Calculated properties

Q: What does r2SCAN+U give for YNiO3 (P21/c)?
A: The net magnetic moment μ is 0.20 μ_B/atom.

Task: estimate the r2SCAN result for GeVO2 (R-3m).
Answer: net magnetic moment μ 0.00 μ_B/atom

Task: estimate the r2SCAN result for Sr5Ti2N6 (P-1).
Answer: net magnetic moment μ 0.00 μ_B/atom

Q: What does vdW-DF-cx give for rhombohedral GeSb<sub>2</sub>S<sub>4</sub> (R3m, no. 160)?
A: The net magnetic moment μ is 0.00 μ_B/atom.

Task: estimate the r2SCAN result for orthorhombic CuPSe (Pnma, no. 62).
Answer: net magnetic moment μ 0.00 μ_B/atom

Q: What does r2SCAN give for rhombohedral cobalt platinum nitride (CoPt<sub>7</sub>N<sub>16</sub>) (R-3, no. 148)?
A: The net magnetic moment μ is 0.00 μ_B/atom.

Q: What does r2SCAN give for TaMn3 (P3m1)?
A: The net magnetic moment μ is 0.00 μ_B/atom.

Task: estimate the r2SCAN result for monoclinic thulium iridium oxide (TmIrO<sub>4</sub>) (P2/c, no. 13) (remark: 4f moments left out).
Answer: net magnetic moment μ 0.00 μ_B/atom

Q: What does r2SCAN+U+rVV10 give for Na2Ni3O5 (C2/m) (remark: the magnetic order is undecided)?
A: The net magnetic moment μ is 0.00 μ_B/atom.

Q: What does r2SCANh give for trigonal AlSiCN (P3m1, no. 156)?
A: The net magnetic moment μ is 0.00 μ_B/atom.

Q: What does r2SCAN give for K3Au3Ga (C2/m)?
A: The net magnetic moment μ is 0.00 μ_B/atom.

Q: What does r2SCAN give for monoclinic samarium ruthenium germanide (Sm<sub>3</sub>Ru<sub>2</sub>Ge<sub>4</sub>) (C2/m, no. 12) (remark: 4f moments left out)?
A: The net magnetic moment μ is 0.00 μ_B/atom.

Q: What does r2SCAN give for cubic cobalt nickel silicide (CoNiSi<sub>4</sub>) (Fd-3m, no. 227)?
A: The net magnetic moment μ is 0.00 μ_B/atom.

Task: estimate the r2SCAN result for orthorhombic Zr<sub>3</sub>SiC (Cmcm, no. 63).
Answer: net magnetic moment μ 0.00 μ_B/atom

Q: What does r2SCAN give for cubic titanium iron antimonide (Ti<sub>16</sub>Fe<sub>15</sub>Sb) (Fm-3m, no. 225)?
A: The net magnetic moment μ is 0.27 μ_B/atom.

Task: estimate the r2SCANh result for triclinic Al<sub>31</sub>ScC<sub>16</sub>Se<sub>8</sub>S<sub>8</sub> (P1, no. 1).
Answer: net magnetic moment μ 0.00 μ_B/atom

Task: estimate the r2SCAN result for rhombohedral Ga<sub>4</sub>HgAs<sub>4</sub>Se (R3m, no. 160).
Answer: net magnetic moment μ 0.00 μ_B/atom

Task: estimate the r2SCAN result for Pa15SbN16 (Im-3m).
Answer: net magnetic moment μ 0.00 μ_B/atom

Q: What does r2SCAN give for CoV2Se4 (C2/m) (remark: the magnetic order is undecided)?
A: The net magnetic moment μ is 0.00 μ_B/atom.

Q: What does r2SCAN+rVV10 give for monoclinic Hg<sub>2</sub>Si<sub>2</sub>Sb<sub>3</sub>P (C2, no. 5)?
A: The net magnetic moment μ is 0.00 μ_B/atom.

Q: What does r2SCAN give for Hf2Pd3Zn (C2/m)?
A: The net magnetic moment μ is 0.00 μ_B/atom.

Task: estimate the PBEsol result for rhombohedral strontium nickel arsenide (SrNi<sub>4</sub>As<sub>2</sub>) (R-3m, no. 166).
Answer: net magnetic moment μ 0.00 μ_B/atom

Task: estimate the HSE06 result for trigonal FeLaTeO<sub>6</sub> (P312, no. 149).
Answer: net magnetic moment μ 0.00 μ_B/atom

Task: estimate the r2SCAN result for orthorhombic Mo<sub>8</sub>Eu<sub>4</sub>KCs<sub>3</sub>O<sub>32</sub> (F222, no. 22) (remark: the magnetic order is undecided).
Answer: net magnetic moment μ 0.50 μ_B/atom

Task: estimate the r2SCAN result for Hf3IrN (Cmcm).
Answer: net magnetic moment μ 0.00 μ_B/atom

Task: estimate the r2SCAN result for triclinic strontium nickel ruthenium fluoride (Sr<sub>7</sub>NiRu<sub>8</sub>F<sub>48</sub>) (P1, no. 1) (remark: the magnetic order is undecided).
Answer: net magnetic moment μ 0.22 μ_B/atom

Q: What does r2SCAN give for trigonal Fe<sub>2</sub>Al intermetallic (P-3m1, no. 164)?
A: The net magnetic moment μ is 1.60 μ_B/atom.

Q: What does rev-vdW-DF2 give for rhombohedral Y<sub>4</sub>C<sub>2</sub>Se (R-3m, no. 166)?
A: The net magnetic moment μ is 0.00 μ_B/atom.

Task: estimate the r2SCAN result for tetragonal Gd<sub>4</sub>Ni<sub>3</sub>Bi<sub>8</sub> intermetallic (P-42m, no. 111).
Answer: net magnetic moment μ 0.00 μ_B/atom

Task: estimate the r2SCAN result for Hf3CAs (Cmcm).
Answer: net magnetic moment μ 0.00 μ_B/atom

Task: estimate the r2SCAN result for Cu8Sn (I4/mmm).
Answer: net magnetic moment μ 0.00 μ_B/atom

Task: estimate the optB86b-vdW result for KDyTe2 (R-3m, rhombohedral) (remark: 4f moments left out).
Answer: net magnetic moment μ 0.00 μ_B/atom